Calculated properties

HSE06 predicts that a C-on-N substitution (C_N) in marcasite-type RuN2 (doped with 25% carbon) has a near-Fermi-level density of states (DOS, window half-width ≈ 0.4 eV) of 0.276 states/eV per atom.

r2SCAN gives Se substituting for As (next to 3 Al and 1 Ga) in GaAl5As3Sb3 (P3m1) (1 in 12) a cell length a of 4.210 angstrom, a length of lattice vector c of 20.52 angstrom, an average distance from the dopant site to its 4 nearest neighbors of 2.633 angstrom and a relative variation of the volume per atom of 0.552 %.

r2SCAN+D3(BJ) gives orthorhombic ordered GaSe0.5S0.5 (Pmn21) a calculated E_gap of 1.7 eV.

r2SCAN gives the (10-11) surface of CaZn2P2 (P-3m1) (9.2 Å film) an electron affinity of 3.8 eV.

HSE06 predicts that the (100) surface of MnCu2Zn6 (C2/m) (10.5 Å film) (remark: not the ground state) has a work function Φ of 3.9 eV.

r2SCAN gives orthorhombic Pd3Pt3NiSn (Amm2) a mean atomic volume of 15 A^3/atom.

PBEsol gives orthorhombic Zn2Cd2SSeTe2 (Amm2) an E_f of -0.5 eV atom⁻¹.

WC predicts that the (10-10) surface of hexagonal Hf2Zr7 (P-62m) (14.9 Å thin film) (remark: doubtful: it includes the strain energy of another functional's geometry) has a γ_surf of 1.9 J/m².